DFT results

Crystal; Space group; System; Method; Remark; Result
reaction Si3H8* → SiH3SiH2* + SiH3* on Si-terminated CoSi2(111) precovered with 2.7 Me-amd per nm²; -; 1.49 nm² cell, Me-amd: N,N'-dimethylacetamidinate; RPBE//rev-vdW-DF2; "not checked against measurements; the layer rearranges into a higher form than its reference, and a lower one may exist; the layer has a lower arrangement that the search missed"; reaction energy (each species adsorbed separately) -0.35 eV
hydroxylated monoclinic-phase ZrO₂(1̄11) at 4.5 bridging OH per nm²; -; reaction O-H* + HfCp(NMe2)3 → O-Hf(C5H5)(NMe2)2* + HNMe2 (first ligand exchange), cell area 1.33 nm²; RPBE//r²SCAN+rVV10; r2SCAN+rVV10 missed its lab check on barriers; "activation barrier (from the adsorbed state) 0.12 eV; transition-state energy (relative to the separated reactants) 1.34 eV; reverse barrier (from the adsorbed products) 0.84 eV; overall barrier (largest rise from any state to a later one, desorption included) 1.34 eV"
fluorinated m-HfO₂(1̄11) at a coverage of 18.3 F atoms nm⁻²; -; W atom (bonded to 6 C) of intact adsorbed W(CO)6, adsorbed at a surface density of 0.76 × 10¹⁴ per cm²; r²SCAN ΔSCF on r²SCAN+rVV10 geometries; "its lab check passed, but had no case like this; the surface is metastable, as it has a lower form; its calibration, in a metal, may not carry over; a bond of the surface opens; less sure for a transition metal in a compound"; core-level W 4f7/2 binding energy (from the vacuum level of the adsorbate-free surface, calibrated to one measured line) 37.99 eV
HZO; Pc; carbon dopant on an oxygen site next to an aluminum dopant on a hafnium site, polar orthorhombic phase, Hf and Zr in alternate (001) planes, charge +3, at a 3-fold site of O, C1 symmetry, local vibrational mode: the 2nd highest of 3, an asymmetric O-C-O stretch; PBEsol at r²SCAN's lattice; its lab check passed, but had no case like this; harmonic wavenumber 1274 cm-1